DFT results

* ordered Hf0.5Zr0.5O2 [P2_1, No. 4], hafnium-site calcium (Ca_Hf), chemically ordered alloy: r²SCAN number of unpaired electrons per defect of charge 0 0.0, number of unpaired electrons per defect of charge -1 1, number of unpaired electrons per defect of charge -2 0.0
* YAG (Y3Al5O12) [Ia-3d], Ir on Al's site, on the 16a site with 6 O neighbours at a mean 1.92 Å: r²SCAN (remark: the spin is unsure) number of unpaired electrons per defect of charge +3 3, number of unpaired electrons per defect of charge +2 2, number of unpaired electrons per defect of charge +1 1, number of unpaired electrons per defect of charge 0 0.0, number of unpaired electrons per defect of charge -2 0.0, number of unpaired electrons per defect of charge -4 0.0